Relaxed structures from a DFT study of Ru on Al's site in Al7BN8 (Cm)

They can include metastable forms and reference structures, such as a clean host or a free molecule. Learned potentials proposed many of the starting structures, and made any amorphous part.

A periodic cell (Al104B15N120Ru, charge +3, atomic moments summing to 1.7 μB), relaxed in r2SCAN with forces of up to 0.14 eV/Å left:
240
Lattice="9.7746 -9.1373 5.2844 -9.7746 -9.1373 -5.2844 4.8652 -9.1373 -10.5552" pbc="T T T"
Al 0.071 -22.865 -13.141
Al 0.072 -19.794 -13.111
Al -4.781 -16.76 -13.085
N -1.694 -16.567 -13.144
Al 0.091 -13.643 -13.113
N -1.886 -19.696 -13.013
N 0.808 -21.326 -12.291
N 0.641 -18.264 -12.278
N -4.211 -15.226 -12.274
N 0.848 -15.167 -12.27
Al -2.394 -15.052 -12.209
B -2.569 -18.686 -12.047
N 2.973 -21.332 -10.681
N -1.938 -18.352 -10.69
N 2.978 -15.219 -10.675
N -1.91 -12.162 -10.665
Al -0.009 -18.295 -10.558
N 3.192 -24.383 -10.545
Al 0.126 -21.341 -10.53
N 3.126 -18.282 -10.535
Al -4.898 -15.224 -10.547
N -1.748 -15.23 -10.523
Al 0.133 -15.215 -10.52
Al -0.009 -12.162 -10.55
N 3.137 -12.166 -10.53
N 0.59 -16.787 -9.656
Al 2.484 -16.787 -9.656
Al -2.411 -16.728 -9.65
N 5.615 -25.896 -9.628
Al 2.502 -22.889 -9.65
N 5.514 -22.812 -9.634
N 0.601 -19.785 -9.645
Al 2.487 -19.773 -9.645
N 5.499 -19.826 -9.64
N -4.282 -16.733 -9.648
N 5.492 -16.725 -9.639
N -4.272 -13.729 -9.642
Al -2.391 -13.721 -9.625
N 0.607 -13.665 -9.639
Al 2.489 -13.66 -9.649
N 5.496 -13.725 -9.637
N 0.61 -10.667 -9.637
Al 2.481 -10.682 -9.647
N 5.496 -10.623 -9.623
Al 4.94 -22.847 -7.851
Al 0.075 -19.818 -7.861
Al 4.954 -19.781 -7.861
Al 4.949 -16.769 -7.867
Al 0.063 -16.748 -7.871
Al 9.84 -16.735 -7.856
Al -4.816 -13.689 -7.862
Al 0.067 -13.713 -7.864
Al 4.943 -13.714 -7.865
Al -4.811 -10.673 -7.877
Al 4.91 -10.721 -7.86
Al 0.066 -10.64 -7.865
N 3.042 -22.976 -7.801
N 7.924 -19.894 -7.797
Al 9.844 -19.784 -7.849
N 3.036 -19.676 -7.809
N 3.03 -16.884 -7.818
N -1.853 -16.638 -7.819
N 7.923 -16.621 -7.8
N 7.929 -13.853 -7.806
N -1.85 -13.826 -7.798
N 3.03 -13.576 -7.809
N -6.728 -10.755 -7.801
N 3.024 -10.788 -7.805
N -1.854 -10.52 -7.801
N 3.088 -7.515 -7.814
N 7.944 -22.611 -7.745
N 0.663 -21.328 -7
Al 2.502 -21.318 -6.983
N 5.707 -21.314 -7.015
B 7.349 -21.265 -6.975
N 10.442 -21.28 -6.973
N 0.82 -18.28 -7.032
B 2.45 -18.283 -7.024
N 5.542 -18.272 -6.999
Al 7.38 -18.258 -6.981
N 10.604 -18.259 -7.006
B 7.337 -15.252 -7.006
N -4.067 -15.226 -7.027
B -2.441 -15.226 -7.009
N 0.652 -15.233 -7.016
Al 2.49 -15.234 -7.02
N 5.706 -15.237 -7.025
N 10.436 -15.23 -6.984
Al 7.371 -12.278 -6.953
B -7.322 -12.178 -7.003
N -4.231 -12.173 -6.998
Al -2.391 -12.176 -6.989
N 0.813 -12.178 -7.025
B 2.438 -12.185 -7.013
N 5.537 -12.206 -6.993
N 5.729 -9.213 -6.974
N -4.078 -9.126 -7.044
B -2.424 -9.135 -7.026
N 0.655 -9.131 -6.997
Al 2.491 -9.145 -6.985
N 2.985 -18.284 -5.423
N 12.775 -18.259 -5.387
N -1.913 -15.23 -5.415
N 7.864 -15.239 -5.401
N -6.785 -12.162 -5.392
N 2.975 -12.173 -5.418
N -1.928 -9.144 -5.405
N 2.982 -6.092 -5.401
N 3.14 -21.319 -5.256
Al 5.017 -21.315 -5.258
Al 0.122 -18.281 -5.28
Al 4.884 -18.278 -5.289
N 8.021 -18.266 -5.256
Al 9.895 -18.264 -5.256
Al -0.02 -15.233 -5.308
N 3.133 -15.228 -5.294
Al 5.012 -15.234 -5.278
Al 9.762 -15.235 -5.276
Al -4.886 -12.192 -5.284
N -1.762 -12.183 -5.262
Al 0.111 -12.176 -5.277
Al 4.871 -12.195 -5.276
Al -4.641 -9.152 -5.279
N -6.603 -9.137 -5.264
Al -0.01 -9.141 -5.285
N 3.12 -9.14 -5.257
Al 0.137 -6.085 -5.263
N 8.019 -12.213 -5.242
Al 4.976 -9.154 -5.205
Al 2.486 -16.735 -4.463
Al 2.475 -13.725 -4.457
N 0.622 -19.815 -4.363
Al 2.5 -19.826 -4.383
N 5.498 -19.767 -4.361
Al 7.378 -19.75 -4.363
Al -2.397 -16.782 -4.387
N 5.491 -16.774 -4.366
Al 7.376 -16.784 -4.372
N 0.615 -16.728 -4.386
N 10.397 -16.722 -4.353
Al 12.268 -16.72 -4.362
N -4.272 -13.68 -4.365
Al -2.397 -13.681 -4.384
N 0.603 -13.731 -4.389
N 5.492 -13.693 -4.362
Al 7.378 -13.703 -4.356
N 10.398 -13.748 -4.356
Al -2.386 -10.706 -4.357
N 0.599 -10.638 -4.364
Al 2.478 -10.632 -4.368
N -4.254 -7.59 -4.372
Al -2.331 -7.583 -4.375
N 0.593 -7.64 -4.361
Al 2.48 -7.647 -4.366
N 0.614 -4.537 -4.36
Al 2.496 -4.529 -4.365
Al 7.369 -10.761 -4.306
Al -7.288 -10.667 -4.332
N -4.292 -10.689 -4.344
N 5.493 -10.707 -4.346
Ru -7.068 -7.55 -4.306
Al 0.048 -16.783 -2.626
Al 9.845 -16.761 -2.579
Al 4.971 -16.722 -2.602
N 3.017 -16.576 -2.576
N 3.011 -13.877 -2.582
Al 0.045 -13.663 -2.625
Al 4.964 -13.72 -2.594
Al 9.856 -13.702 -2.578
Al 0.077 -10.667 -2.583
Al 4.946 -10.653 -2.568
Al -4.615 -7.559 -2.561
Al 0.077 -7.6 -2.575
Al 4.955 -7.626 -2.575
Al 0.095 -4.572 -2.577
N -1.839 -16.873 -2.539
N 7.922 -16.876 -2.521
N -1.85 -13.585 -2.532
N 7.93 -13.588 -2.518
N -1.846 -10.792 -2.52
N 7.929 -10.8 -2.501
N 3.033 -10.554 -2.528
N 3.037 -7.74 -2.528
N -1.858 -7.485 -2.521
N -1.819 -4.674 -2.508
N 3.039 -4.424 -2.514
B 2.353 -15.218 -2.173
Al 2.491 -18.253 -1.762
N 0.86 -15.228 -1.819
N 0.672 -18.256 -1.718
Al -2.37 -15.235 -1.711
N 5.538 -15.223 -1.709
Al 7.398 -15.226 -1.709
N 10.613 -15.237 -1.735
B 12.239 -15.217 -1.705
B -2.425 -12.19 -1.718
N 0.657 -12.193 -1.724
Al 2.49 -12.191 -1.711
N 5.701 -12.194 -1.737
B 7.349 -12.191 -1.71
Al -2.364 -9.148 -1.699
N 0.824 -9.138 -1.738
B 2.454 -9.132 -1.718
N 5.544 -9.141 -1.718
Al 7.384 -9.14 -1.703
N 0.665 -6.088 -1.717
Al 2.505 -6.089 -1.706
B -2.394 -6.045 -1.697
Al -2.361 -3.019 -1.699
N 0.836 -3.029 -1.733
N 7.876 -12.175 -0.12
N 2.989 -9.128 -0.131
Al 0.192 -15.187 -0.026
Al 5.029 -15.178 0.035
N 8.021 -15.217 0.022
Al 0.003 -12.171 -0.006
N 3.158 -12.177 0.008
Al 5.042 -12.161 0.025
Al 9.778 -12.177 -0.001
Al 0.14 -9.135 0.023
Al 4.889 -9.128 -0.001
N 8.026 -9.133 0.018
Al 0.013 -6.09 0.002
N 3.146 -6.086 0.016
Al 5.02 -6.091 0.017
Al 0.139 -3.049 0.019
Al 0.012 -0.022 -0.015
N 3.095 -15.145 0.128
Al 7.431 -13.713 0.932
Al 2.515 -10.663 0.906
N 5.511 -10.62 0.926
Al 7.392 -10.617 0.913
Al 2.507 -7.575 0.908
N 5.503 -7.634 0.92
Al 2.507 -4.61 0.911
N 5.544 -13.69 0.953
Al 2.503 -13.544 1.025
Al 9.857 -10.647 2.693
N 7.949 -10.515 2.758
B 7.358 -9.126 3.547

A periodic cell (Al104B15N120Ru, charge -3, atomic moments summing to 1.9 μB), relaxed in r2SCAN with forces of up to 0.10 eV/Å left:
240
Lattice="9.7746 -9.1373 5.2844 -9.7746 -9.1373 -5.2844 4.8652 -9.1373 -10.5552" pbc="T T T"
N -1.704 -20.125 -13.328
Al -0.023 -16.758 -13.164
Al 0.049 -22.851 -13.136
Al -4.8 -16.693 -13.141
Al 0.009 -13.71 -13.146
N -1.845 -16.993 -12.659
Al -2.399 -15.164 -12.398
N 0.853 -21.345 -12.288
N 0.623 -18.309 -12.31
N 0.812 -15.234 -12.295
N -4.256 -15.186 -12.247
B -2.588 -17.947 -11.918
N 2.979 -21.306 -10.678
N 2.971 -15.225 -10.675
N 3.128 -24.329 -10.559
Al 0.119 -21.316 -10.551
Al -0.053 -18.268 -10.599
N 3.109 -18.266 -10.55
Al -4.897 -15.204 -10.551
N -1.789 -15.176 -10.552
Al 0.079 -15.22 -10.561
Al -0.016 -12.169 -10.559
N -1.914 -12.129 -10.637
N -1.974 -18.276 -10.525
N 3.134 -12.185 -10.542
Al 2.5 -22.867 -9.652
N 0.586 -19.758 -9.651
Al 2.473 -19.758 -9.664
N 0.578 -16.773 -9.657
Al 2.462 -16.777 -9.667
Al -2.404 -13.7 -9.658
Al 2.482 -13.669 -9.657
Al 2.518 -10.683 -9.652
N 5.284 -25.923 -9.622
N 5.471 -22.802 -9.626
N 5.477 -19.808 -9.632
N -4.299 -16.702 -9.609
N 5.483 -16.724 -9.64
Al -2.413 -16.641 -9.607
N -4.286 -13.703 -9.631
N 0.603 -13.677 -9.645
N 5.496 -13.729 -9.637
N 0.632 -10.68 -9.636
N 5.505 -10.64 -9.636
Al 4.952 -22.834 -7.855
Al 0.056 -19.807 -7.871
Al 4.94 -19.771 -7.856
Al 9.826 -19.809 -7.851
Al 4.94 -16.758 -7.863
Al 0.06 -16.731 -7.872
Al 9.835 -16.746 -7.853
Al -4.823 -13.68 -7.861
Al 0.064 -13.703 -7.87
Al 4.956 -13.689 -7.861
Al -4.831 -10.651 -7.853
Al 0.082 -10.637 -7.867
N 3.025 -22.958 -7.798
N 7.916 -19.866 -7.789
N 3.016 -19.661 -7.815
N 3.018 -16.872 -7.823
N -1.859 -16.602 -7.777
N 7.918 -16.646 -7.802
N 7.907 -13.943 -7.781
N -1.854 -13.818 -7.798
N 3.038 -13.572 -7.814
N -6.743 -10.796 -7.843
N 3.075 -10.762 -7.8
Al 5.029 -10.647 -7.847
N -1.831 -10.526 -7.801
N 3.028 -7.462 -7.755
N 7.896 -22.537 -7.704
N 0.651 -21.311 -6.998
Al 2.494 -21.316 -6.993
N 5.68 -21.28 -7
B 7.346 -21.279 -6.986
N 10.42 -21.323 -6.992
N 0.802 -18.269 -7.029
B 2.441 -18.273 -7.013
N 5.532 -18.259 -6.99
Al 7.38 -18.26 -6.968
N 10.588 -18.277 -7.016
N -4.071 -15.214 -7.009
B -2.436 -15.213 -6.986
N 0.65 -15.219 -7.008
Al 2.493 -15.221 -7.004
N 5.695 -15.236 -7.018
B 7.352 -15.246 -7.02
N 10.427 -15.232 -7
Al 7.402 -12.276 -7.01
B -7.309 -12.194 -7.018
N -4.229 -12.172 -7.006
Al -2.39 -12.166 -6.987
N 0.832 -12.169 -7.028
B 2.47 -12.159 -7.009
N 5.551 -12.19 -6.983
N -4.025 -9.13 -7.033
B -2.412 -9.129 -7.003
N 0.679 -9.135 -6.995
Al 2.519 -9.121 -6.975
N 5.689 -9.096 -6.912
N -6.798 -12.228 -5.495
N 2.969 -18.272 -5.429
N 12.75 -18.294 -5.426
N -1.913 -15.217 -5.395
N 7.883 -15.239 -5.39
N 2.983 -12.168 -5.424
N -1.855 -9.13 -5.415
N 2.973 -6.082 -5.383
N 3.124 -21.313 -5.267
Al 5.004 -21.297 -5.253
Al 0.117 -18.271 -5.266
Al 4.873 -18.261 -5.274
Al -0.012 -15.221 -5.287
N 3.134 -15.225 -5.285
Al 5.015 -15.229 -5.261
Al 9.793 -15.235 -5.27
Al -4.903 -12.158 -5.285
N -1.729 -12.186 -5.272
Al 0.137 -12.178 -5.271
Al 4.882 -12.192 -5.276
N 8.011 -12.192 -5.254
N -6.57 -9.23 -5.334
Al -9.736 -9.133 -5.285
Al -4.749 -9.148 -5.268
Al 0.022 -9.13 -5.281
Al 0.13 -6.085 -5.255
N 8.037 -18.258 -5.244
Al 9.927 -18.263 -5.247
N 3.11 -9.133 -5.226
Al 4.967 -9.129 -5.186
N 0.606 -19.817 -4.372
Al 2.488 -19.823 -4.376
N 5.492 -19.75 -4.35
Al -2.391 -16.78 -4.364
N 5.511 -16.77 -4.361
Al 7.392 -16.773 -4.355
N 0.604 -16.722 -4.379
Al 2.49 -16.719 -4.389
N 10.443 -16.722 -4.353
Al 12.373 -16.71 -4.364
N -4.283 -13.672 -4.365
Al -2.398 -13.655 -4.368
N 0.614 -13.725 -4.381
Al 2.492 -13.721 -4.413
N 5.509 -13.687 -4.358
Al 7.39 -13.689 -4.36
N 10.384 -13.721 -4.352
Al -7.237 -10.655 -4.427
N -4.183 -10.694 -4.407
Al -2.347 -10.681 -4.388
N 0.62 -10.636 -4.355
N -4.207 -7.623 -4.378
Al -2.369 -7.589 -4.372
Al 2.492 -7.63 -4.35
N 0.613 -4.535 -4.36
Al 2.493 -4.529 -4.373
Al 7.377 -19.736 -4.346
N 5.464 -10.698 -4.328
Al 7.346 -10.731 -4.327
Al 2.495 -10.635 -4.348
N 0.618 -7.631 -4.349
Ru -6.987 -7.323 -4.116
Al 0.082 -16.759 -2.583
Al 9.879 -16.756 -2.584
Al 4.958 -16.738 -2.575
N 3.052 -16.648 -2.593
N 3.044 -13.765 -2.625
Al 0.077 -13.69 -2.591
Al 4.952 -13.732 -2.572
Al 9.845 -13.691 -2.576
Al -4.784 -10.714 -2.648
Al 0.081 -10.674 -2.573
Al 0.071 -7.601 -2.573
Al 4.947 -7.613 -2.553
Al 0.068 -4.578 -2.583
N -1.84 -16.878 -2.533
N 7.959 -16.867 -2.522
N -1.833 -13.576 -2.539
N 7.928 -13.581 -2.511
N -1.822 -10.779 -2.532
N 7.913 -10.793 -2.5
Al 4.942 -10.662 -2.548
N 3.032 -10.535 -2.498
N 3.038 -7.738 -2.508
N -1.833 -7.491 -2.521
N -1.841 -4.696 -2.527
N 3.039 -4.466 -2.548
N 0.807 -15.218 -1.776
B 2.458 -15.162 -1.773
N 0.817 -3.05 -1.752
N 0.667 -18.274 -1.735
Al 2.513 -18.253 -1.697
Al -2.369 -15.222 -1.713
N 5.56 -15.236 -1.708
Al 7.389 -15.234 -1.691
N 10.592 -15.218 -1.724
B 12.226 -15.234 -1.708
B -2.418 -12.192 -1.719
N 0.665 -12.184 -1.715
Al 2.506 -12.209 -1.671
N 5.702 -12.191 -1.718
B 7.334 -12.191 -1.697
Al -2.407 -9.141 -1.727
N 0.825 -9.134 -1.734
B 2.453 -9.146 -1.706
N 5.538 -9.135 -1.708
Al 7.378 -9.133 -1.7
B -2.443 -6.093 -1.727
N 0.662 -6.087 -1.715
Al 2.501 -6.087 -1.702
Al -2.382 -3.05 -1.711
N 3.02 -15.025 -0.406
N 7.869 -12.188 -0.113
N 2.982 -9.141 -0.116
Al 4.824 -15.253 0.033
Al 0.183 -15.237 0.029
N 8.039 -15.223 0.031
Al 0.016 -12.186 0.009
Al 4.981 -12.205 0.04
Al 9.763 -12.181 0.003
Al 0.123 -9.135 0.018
Al 4.877 -9.144 0.012
N 8.013 -9.137 0.025
Al 0.001 -6.084 0.001
N 3.137 -6.099 0.024
Al 5.011 -6.085 0.03
Al 0.151 -3.038 0.018
N 3.118 -12.202 0.065
N 5.503 -13.732 0.929
Al 7.365 -13.747 0.92
Al 2.495 -10.709 0.93
N 5.5 -10.64 0.922
Al 7.378 -10.636 0.915
Al 2.499 -7.59 0.915
N 5.501 -7.639 0.919
Al 2.517 -4.587 0.913
Al 2.512 -13.816 0.982
Al 9.855 -10.645 2.7
N 7.935 -10.545 2.748
B 7.356 -9.144 3.567

A periodic cell (Al104B15N120Ru, charge -2, atomic moments summing to 1 μB), relaxed in r2SCAN with forces of up to 0.13 eV/Å left:
240
Lattice="9.7746 -9.1373 5.2844 -9.7746 -9.1373 -5.2844 4.8652 -9.1373 -10.5552" pbc="T T T"
Al -4.757 -16.733 -13.152
Al 0.061 -22.856 -13.139
Al 0.048 -19.796 -13.142
N -1.849 -19.738 -13.08
Al 0.012 -16.772 -13.07
Al 0.011 -13.697 -13.143
N -1.824 -17.025 -12.728
Al -2.381 -15.227 -12.392
N 0.813 -21.327 -12.294
N 0.659 -18.303 -12.261
N -4.235 -15.215 -12.266
N 0.806 -15.222 -12.288
B -2.449 -18.278 -12.173
N 2.977 -21.32 -10.687
N 2.966 -15.228 -10.682
N -1.93 -18.336 -10.569
Al -0.035 -18.293 -10.554
Al -4.886 -15.225 -10.568
N -1.782 -15.202 -10.562
Al -0.02 -12.171 -10.561
N -1.917 -12.146 -10.645
N 3.158 -24.366 -10.548
Al 0.123 -21.328 -10.537
N 3.126 -18.272 -10.541
Al 0.082 -15.222 -10.545
N 3.128 -12.182 -10.546
Al 2.515 -22.884 -9.654
Al 2.49 -19.77 -9.656
N 0.589 -16.777 -9.651
Al 2.469 -16.783 -9.662
Al -2.401 -16.707 -9.672
Al -2.407 -13.725 -9.667
Al 2.478 -13.668 -9.659
Al 2.51 -10.678 -9.661
N 5.535 -25.887 -9.625
N 5.485 -22.808 -9.634
N 0.611 -19.784 -9.634
N 5.481 -19.818 -9.637
N -4.287 -16.726 -9.639
N 5.486 -16.725 -9.642
N -4.29 -13.72 -9.64
N 0.6 -13.675 -9.647
N 5.484 -13.734 -9.644
N 0.623 -10.675 -9.643
N 5.486 -10.638 -9.634
Al 4.967 -22.855 -7.86
Al 0.062 -19.819 -7.863
Al 4.948 -19.783 -7.859
Al 9.83 -19.805 -7.855
Al 4.941 -16.761 -7.866
Al 0.053 -16.74 -7.874
Al 9.839 -16.741 -7.854
Al -4.825 -13.688 -7.868
Al 0.055 -13.709 -7.874
Al 4.946 -13.694 -7.867
Al -4.844 -10.66 -7.864
Al 4.962 -10.667 -7.856
Al 0.072 -10.637 -7.869
N 3.036 -22.972 -7.802
N 7.92 -19.872 -7.795
N 3.028 -19.673 -7.81
N 3.022 -16.876 -7.821
N -1.863 -16.618 -7.806
N 7.918 -16.621 -7.802
N 7.916 -13.852 -7.8
N -1.862 -13.822 -7.806
N 3.028 -13.579 -7.819
N -6.754 -10.807 -7.844
N 3.035 -10.781 -7.809
N -1.847 -10.522 -7.802
N 3.052 -7.487 -7.795
N 7.897 -22.575 -7.72
N 0.655 -21.326 -6.996
Al 2.498 -21.328 -6.994
N 5.686 -21.298 -7.007
B 7.346 -21.306 -6.991
N 10.419 -21.319 -6.994
N 0.805 -18.277 -7.031
B 2.443 -18.283 -7.013
N 5.534 -18.264 -6.999
Al 7.378 -18.259 -6.977
N 10.593 -18.271 -7.009
N -4.075 -15.224 -7.022
B -2.442 -15.225 -7.01
N 0.643 -15.225 -7.014
Al 2.484 -15.227 -7.012
N 5.701 -15.23 -7.026
B 7.341 -15.23 -7.011
N 10.432 -15.23 -6.994
B -7.324 -12.18 -7.014
N -4.241 -12.173 -7.002
Al -2.4 -12.171 -6.994
N 0.811 -12.175 -7.032
B 2.45 -12.164 -7.016
N 5.536 -12.193 -6.996
Al 7.382 -12.202 -6.981
N 5.687 -9.158 -6.979
N -4.052 -9.131 -7.033
B -2.443 -9.13 -7.008
N 0.658 -9.134 -6.989
Al 2.508 -9.13 -6.984
N 2.969 -18.281 -5.431
N 12.782 -18.264 -5.402
N -1.918 -15.224 -5.408
N 7.874 -15.233 -5.402
N -6.803 -12.205 -5.416
N 2.97 -12.169 -5.435
N -6.599 -9.259 -5.366
N -1.927 -9.118 -5.393
N 2.98 -6.093 -5.399
N 3.124 -21.325 -5.268
Al 5.004 -21.312 -5.26
Al 0.115 -18.277 -5.272
Al 4.871 -18.268 -5.285
N 8.022 -18.263 -5.251
Al 9.903 -18.267 -5.253
Al -0.019 -15.226 -5.297
N 3.126 -15.226 -5.292
Al 5.006 -15.229 -5.27
Al 9.777 -15.231 -5.274
Al -4.908 -12.174 -5.284
N -1.759 -12.174 -5.269
Al 0.115 -12.171 -5.277
Al 4.871 -12.191 -5.285
Al -4.787 -9.166 -5.283
Al -9.693 -9.101 -5.276
Al -0.021 -9.125 -5.277
Al 0.108 -6.097 -5.257
N 8.017 -12.203 -5.246
N 3.122 -9.137 -5.248
Al 5 -9.143 -5.242
N 0.601 -19.824 -4.373
Al 2.483 -19.835 -4.385
N 5.484 -19.759 -4.356
Al 7.368 -19.748 -4.357
Al -2.396 -16.784 -4.376
N 5.503 -16.773 -4.372
Al 7.382 -16.776 -4.364
N 0.6 -16.726 -4.389
Al 2.485 -16.723 -4.404
N 10.406 -16.724 -4.355
Al 12.302 -16.713 -4.363
N -4.28 -13.679 -4.368
Al -2.398 -13.665 -4.377
N 0.595 -13.722 -4.393
Al 2.477 -13.72 -4.428
N 5.504 -13.687 -4.372
Al 7.381 -13.691 -4.363
N 10.397 -13.736 -4.353
N -4.257 -10.694 -4.359
Al -2.394 -10.687 -4.369
Al -7.271 -10.608 -4.369
N 0.603 -10.63 -4.365
Al 2.486 -10.629 -4.366
Al -2.464 -7.575 -4.36
N 0.61 -7.636 -4.357
Al 2.491 -7.642 -4.367
N 0.605 -4.549 -4.362
Al 2.491 -4.541 -4.375
N 5.473 -10.704 -4.343
Al 7.358 -10.735 -4.325
N -4.39 -7.593 -4.349
Ru -6.9 -7.396 -4.19
Al 0.076 -16.757 -2.599
Al 9.855 -16.761 -2.58
Al 4.944 -16.738 -2.592
N 3.042 -16.649 -2.603
N 3.035 -13.766 -2.64
Al 0.065 -13.686 -2.604
Al 4.943 -13.72 -2.596
Al 9.848 -13.702 -2.578
Al 0.076 -10.676 -2.581
Al 4.939 -10.658 -2.567
Al 0.056 -7.602 -2.587
Al 4.956 -7.623 -2.582
Al 0.066 -4.58 -2.584
N -1.844 -16.877 -2.54
N 7.938 -16.871 -2.522
N -1.849 -13.573 -2.537
N 7.929 -13.589 -2.516
N -1.835 -10.787 -2.531
N 7.917 -10.807 -2.496
N 3.024 -10.532 -2.513
N 3.039 -7.739 -2.523
N -1.866 -7.492 -2.533
N -1.847 -4.693 -2.527
N 3.033 -4.456 -2.532
N 0.8 -15.214 -1.797
B 2.446 -15.159 -1.802
N 0.658 -18.268 -1.742
Al 2.498 -18.262 -1.73
Al -2.36 -15.228 -1.708
N 5.552 -15.231 -1.733
Al 7.381 -15.232 -1.702
N 10.59 -15.231 -1.726
B 12.237 -15.235 -1.716
B -2.425 -12.187 -1.725
N 0.661 -12.186 -1.726
Al 2.503 -12.205 -1.687
N 5.699 -12.191 -1.729
B 7.333 -12.187 -1.703
Al -2.381 -9.148 -1.71
N 0.816 -9.134 -1.744
B 2.451 -9.144 -1.722
N 5.537 -9.139 -1.718
Al 7.378 -9.138 -1.71
B -2.447 -6.084 -1.721
N 0.653 -6.094 -1.722
Al 2.495 -6.095 -1.71
Al -2.385 -3.043 -1.713
N 0.817 -3.047 -1.748
N 2.998 -15.022 -0.427
N 7.865 -12.191 -0.114
N 2.978 -9.142 -0.123
Al 0.213 -15.234 0.014
Al 4.815 -15.19 -0.028
N 7.998 -15.238 0.036
Al 0.021 -12.193 -0.001
N 3.121 -12.204 0.049
Al 4.984 -12.191 0.031
Al 9.761 -12.19 0.002
Al 0.136 -9.139 0.017
Al 4.877 -9.143 0.001
N 8.013 -9.138 0.017
Al -0.003 -6.092 -0.004
N 3.135 -6.1 0.016
Al 5.011 -6.09 0.019
Al 0.142 -3.038 0.016
N 5.494 -13.726 0.924
Al 7.361 -13.739 0.92
Al 2.499 -10.713 0.923
N 5.501 -10.636 0.918
Al 7.379 -10.632 0.912
Al 2.501 -7.59 0.909
N 5.496 -7.641 0.916
Al 2.501 -4.603 0.906
Al 2.522 -13.814 0.964
Al 9.848 -10.643 2.699
N 7.933 -10.536 2.751
B 7.366 -9.13 3.562
